DFT results

Formula & Space group & Theory & Result \\
\hline
AsO5V & P4/nmm & rVV10 & second-order elastic constant C13 37.48 GPa; second-order elastic constant C33 49.11 GPa; second-order elastic constant C44 27.82 GPa; Poisson's ratio (Hill) 0.259 \\
CsMg4PAs2 & P4/mmm & DFT-PBEsol & second-order elastic constant C13 10.92 GPa; second-order elastic constant C33 41.39 GPa; second-order elastic constant C44 12.45 GPa; Poisson's ratio (Hill) 0.216; longitudinal wave speed cL in a polycrystal 4.152 km s⁻¹; transverse elastic wave velocity in the polycrystal 2.498 km s⁻¹ \\
Mg3P2 & P-3m1 & DFT (r2SCAN) & second-order elastic constant C13 31.13 GPa; second-order elastic constant C33 112.5 GPa; second-order elastic constant C44 32.64 GPa; Poisson's ratio (Hill) 0.302; longitudinal wave speed cL in a polycrystal 6.802 km s⁻¹; transverse elastic wave velocity in the polycrystal 3.626 km s⁻¹ \\
AuP2Si & P-4m2 & DFT-PBEsol & second-order elastic constant C13 90.50 GPa; second-order elastic constant C33 172.7 GPa; second-order elastic constant C44 54.49 GPa; direction-averaged Drude plasma frequency 3.484 eV; intraband plasma frequency ωp (E ∥ ab) 3.801 eV; Drude ħω_p (c-axis component) 2.744 eV \\